First-principles data

At the r²SCAN+rVV10 level, (benzene)(1,3-cyclohexadiene)ruthenium adsorbed on a full inhibitor layer of acetic acid (bound by AcOH + OH* → C2H3O2* + H2O; 3.4 per nm²) on amorphous SiO2 with 4.1 OH per nm² (1.45 nm² cell) (remark: one patch of a glass that a learned potential made; the slab has a lower form) shows a shortest distance from the molecule's H to the surface's Si of 2.95 Å, a height of the precursor's Ru above the undisturbed layer's top heavy atom of 0.5 Å and a net Bader charge of the adsorbed molecule of 0.02 e.

According to r²SCAN+rVV10, B2H6 adsorbed on clean p(2×2)-reconstructed Si0.5Ge0.5(100) surface with asymmetric dimers (1.22 nm² cell) (remark: one random arrangement of the alloy) has a shortest distance from the molecule's H to the surface's Si of 1.92 Å and an elongation of the molecule's most stretched B-H bond on adsorption of 4 %.

According to r²SCAN+rVV10, B2H6 adsorbed on clean silicon (100) surface with p(2×2) ordering of buckled dimers (1.18 nm² cell) has a shortest distance from the molecule's H to the surface's Si of 1.87 Å and an elongation of the molecule's most stretched B-H bond on adsorption of 4 %.